crystal & symmetry & system & functional & remark & result & expt. \\
\hline
rhombohedral BiFeO3 & R3c & -2% biaxial strain in the (10-10) plane & HSE & - & minimum optical phonon frequency ω$_{min}$ at the Γ point (imaginary modes negative) 70.15 cm-1 & - \\
Co$_4$Ga$_3$Ge (cobalt gallium germanide) & P4/mmm & +0.5% [110] uniaxial strain & r²SCAN & without LO-TO splitting & ω$_{max}$(Γ) 251 cm-1 & - \\
AlSb (aluminum antimonide) & P6$_3$/mmc & - & r²SCAN+D3(BJ) & doubtful: it includes the strain energy of another functional's geometry & ΔH$_f$ 0.0 eV/atom & AlSb (F-43m): formation enthalpy -50.2 kJ/mol \\
ordered Cs$_{0.75}$Rb$_{0.25}$MgBi & I4mm & - & GGA-PBEsol & - & average electron effective mass 0.08 m_e & - \\
ordered Cd$_{0.75}$Zn$_{0.25}$Se & P-4m2 & - & MS1 & - & volume 27 A^3/atom & - \\
ordered Cs$_{0.5}$Rb$_{0.5}$GaO$_2$ & I-4 & - & r²SCANh & - & calculated electronic band gap 4.7 eV & - \\
CsRb$_2$BiF$_6$ (cesium rubidium bismuth fluoride) & R3 & (0001) plane strained biaxially by -0.5% & GGA-PBEsol & - & minimum optical phonon frequency ω$_{min}$ at the Γ point (imaginary modes negative) 60.22 cm-1; orientationally averaged electronic relative permittivity ε$_r$,∞ 2.274; n$_∞$ (orientational average) 1.508; birefringence n$_∥$ − n$_⊥$ relative to the optic axis -0.014 & - \\
RbYSe$_2$ (rubidium yttrium selenide) & R-3m & - & HSE06+BSE & - & binding energy of the lowest zero-momentum exciton 0.475 eV; lowest dipole-allowed exciton energy 3.125 eV; n at 589 nm including e–h interaction 2.587 & - \\
BaRh2Sn & R-3m & - & HSE12s & - & volume 24 A^3/atom & - \\
ZrIrZnIn & F-43m & +1% uniaxial strain along [110] & WC & - & calculated electronic band gap 0.0 eV & - \\
GeAlGaO$_4$ & Cc & - & WC & doubtful: it includes the strain energy of another functional's geometry & formation energy referenced to the Ama2 phases of GeGa$_2$O$_4$ and GeAl$_2$O$_4$ 5.071 meV per atom & - \\
PbZrF$_6$ (lead zirconium fluoride) & Fm-3m & - & PET-MAD-S 1.6 (machine-learned potential) & without LO-TO splitting & ω$_{max}$(Γ) 606 cm-1 & - \\